1. Al6N5As [P31m, #157]: r2SCAN (remark: doubtful) directionally averaged hole effective mass (harmonic mean) 1.724 m_0
2. As2Sb2S3Se3 [R3m]: r2SCAN directionally averaged hole effective mass (harmonic mean) 0.572 m_0
3. B4N3P [Pm, #6]: TASK directionally averaged hole effective mass (harmonic mean) 0.272 m_0
4. ordered CuAlSe0.5S0.5Te [C2, #5]: PBEsol directionally averaged hole effective mass (harmonic mean) 0.303 m_0, highest zone-center phonon frequency of the computed cell 379.9 cm-1, excess enthalpy over a mechanical mixture of I212121 CuAlSTe and I212121 CuAlSeTe -1.791 meV per atom, polycrystalline shear modulus in the Voigt-Reuss-Hill approximation 27.91 GPa, isotropic Young's modulus in the Voigt–Reuss–Hill (VRH) scheme 73.54 GPa, VRH Poisson's ratio 0.317
5. BaMgN12 [F222, #22]: r2SCAN (remark: doubtful) directionally averaged hole effective mass (harmonic mean) 2.053 m_0
6. ordered K0.5Na0.5ZrO3 [Cm, #8]: r2SCAN+D3(BJ) (remark: doubtful) directionally averaged hole effective mass (harmonic mean) 6.104 m_0
7. ordered BeHgS0.5Te1.5 [Pmm2, #25]: PBEsol (remark: doubtful: the gap is so narrow that the bands may be inverted) directionally averaged hole effective mass (harmonic mean) 0.095 m_0
8. ordered Ca3Si0.5Ge0.5O [Fm-3m, #225]: r2SCAN (remark: doubtful: the gap is so narrow that the bands may be inverted) directionally averaged hole effective mass (harmonic mean) 0.060 m_0
9. CdHfN2 [R-3m, #166]: r2SCAN (remark: doubtful) directionally averaged hole effective mass (harmonic mean) 0.391 m_0
10. Ba3CdO4 [Cmmm, #65]: SOGGA (remark: doubtful) directionally averaged hole effective mass (harmonic mean) 0.845 m_0
11. Be3SO2 [Cmc21]: PBEsol (remark: doubtful) directionally averaged hole effective mass (harmonic mean) 1.471 m_0
12. ordered BaMgSe1.5S0.5 [Pmm2, #25]: r2SCAN directionally averaged hole effective mass (harmonic mean) 0.651 m_0, highest zone-center phonon frequency of the computed cell 308.0 cm-1, excess enthalpy over a mechanical mixture of Pmmn BaMgS2 and Pmmn BaMgSe2 -9.129 meV per atom
13. InGa5P6 [P3m1, #156]: r2SCAN directionally averaged hole effective mass (harmonic mean) 0.339 m_0
14. NaPtO6I [P312, #149]: WC directionally averaged hole effective mass (harmonic mean) 1.832 m_0
15. NaCd2InSe3S [Cm, #8]: r2SCAN directionally averaged hole effective mass (harmonic mean) 0.419 m_0
16. LiTaRuSi [F-43m, #216]: r2SCAN directionally averaged hole effective mass (harmonic mean) 0.595 m_0
17. Na2LiVS2Se2 [P2, #3]: HSE06 (remark: doubtful) directionally averaged hole effective mass (harmonic mean) 2.819 m_0
18. PbZnHg2S4 [I-42m]: PBEsol directionally averaged hole effective mass (harmonic mean) 0.692 m_0, polycrystalline shear modulus in the Voigt-Reuss-Hill approximation 7.94 GPa, isotropic Young's modulus in the Voigt–Reuss–Hill (VRH) scheme 22.75 GPa, elastic stiffness coefficient c11 74.46 GPa, elastic stiffness coefficient c12 55.95 GPa, elastic stiffness coefficient c13 50.34 GPa
19. TlAlPAs [R3m, #160]: LDA (remark: doubtful: the gap is so narrow that the bands may be inverted) directionally averaged hole effective mass (harmonic mean) 0.061 m_0
20. ordered Mg0.25Cd0.5Hg0.25Se [I-42m, #121]: PBEsol directionally averaged hole effective mass (harmonic mean) 0.181 m_0, polycrystalline shear modulus in the Voigt-Reuss-Hill approximation 14.90 GPa, isotropic Young's modulus in the Voigt–Reuss–Hill (VRH) scheme 40.70 GPa, elastic stiffness coefficient c11 61.21 GPa, elastic stiffness coefficient c12 44.52 GPa
21. LiPbF3 [R3m, #160]: r2SCAN directionally averaged hole effective mass (harmonic mean) 1.309 m_0
22. ordered HgSi0.5Ge0.5Se [Pc, #7]: vdW-DF2 (remark: doubtful: it relaxed to a cell whose proportions differ from the given one's by over 8%) directionally averaged hole effective mass (harmonic mean) 0.592 m_0, highest zone-center phonon frequency of the computed cell 272.9 cm-1
23. CsBeCl3 [C2/m]: AM05 (remark: doubtful) directionally averaged hole effective mass (harmonic mean) 4.588 m_0
24. CsIF [I4/mmm, #139]: PBEsol directionally averaged hole effective mass (harmonic mean) 1.448 m_0, polycrystalline shear modulus in the Voigt-Reuss-Hill approximation 6.81 GPa, isotropic Young's modulus in the Voigt–Reuss–Hill (VRH) scheme 18.19 GPa, elastic stiffness coefficient c11 23.35 GPa, elastic stiffness coefficient c12 9.38 GPa
25. RbNa2As [R-3m]: r2SCAN directionally averaged hole effective mass (harmonic mean) 0.286 m_0
26. Ba3NF3 [P21/m]: PBEsol directionally averaged hole effective mass (harmonic mean) 2.725 m_0, polycrystalline shear modulus in the Voigt-Reuss-Hill approximation 20.73 GPa, isotropic Young's modulus in the Voigt–Reuss–Hill (VRH) scheme 54.18 GPa, VRH Poisson's ratio 0.306, isotropic aggregate V_P 3.792 km/s
27. LiYSeTe [P3m1, #156]: r2SCAN+rVV10 directionally averaged hole effective mass (harmonic mean) 0.388 m_0
28. La3Au3Bi2SbH3 [R3, #146]: LDA (remark: doubtful: the gap is so narrow that the bands may be inverted) directionally averaged hole effective mass (harmonic mean) 0.119 m_0
29. Sr3STe2 [I4/mmm]: LDA directionally averaged hole effective mass (harmonic mean) 0.314 m_0
30. BaBiSbO6 [P312, #149]: r2SCAN+D3(BJ)-ATM (remark: doubtful) directionally averaged hole effective mass (harmonic mean) 5.141 m_0
31. ScPdAs [F-43m, #216]: LDA (VWN) directionally averaged hole effective mass (harmonic mean) 0.182 m_0
32. GaAl2P2As [I-4m2, #119]: PBEsol+D3(BJ) directionally averaged hole effective mass (harmonic mean) 0.264 m_0, polycrystalline shear modulus in the Voigt-Reuss-Hill approximation 44.75 GPa, isotropic Young's modulus in the Voigt–Reuss–Hill (VRH) scheme 114.5 GPa, elastic stiffness coefficient c11 155.9 GPa, elastic stiffness coefficient c12 37.62 GPa